Calculated properties

Formula  Case  Method  Remark  min E_seg vs. substitutional solute in bulk NiSi (E_seg < 0: segregation favored) [eV]
W substituting for Ni at the (110) twin boundary in MnP-type NiSi  one solute atom per 0.68 nm²  RPBE  not checked against measurements  -0.40